transition-state theory on rev-vdW-DF2//r2SCAN+rVV10 run on amorphous SiO2 with 4.1 OH per nm², reaction W(CO)6 → W(CO)5* + CO at a full inhibitor layer of (dimethylamino)trimethylsilane (bound by SiMe3(NMe2) + H* → SiC3H9* + C2H7N; 2.8 per nm²), less one molecule per cell,, 1.45 nm² cell, gas at 10 Pa (remark: not checked against measurements; one patch of a glass that a learned potential made; the slab has a lower form; with estimated vibrations) finished: Arrhenius activation energy at 250 °C, relative to the adsorbed state = 1.69 eV, log10 of the surface reaction rate constant relative to the adsorbed state, k in s⁻¹, T = 250 °C = -4.2, log10 of the backward rate constant (s⁻¹) at 250 °C = 8.5, log10 of the reactive uptake coefficient at 250 °C = -16.9